DFT results

Task: estimate the HSE06 result for a (100)-oriented Zn5S4Te surface in No. 82 (4.3 Å thin film).
Answer: IP 6.3 eV

Task: estimate the LDA result for GeSb4Se7 in No. 164.
Answer: theoretical occupied-unoccupied gap 0.029 eV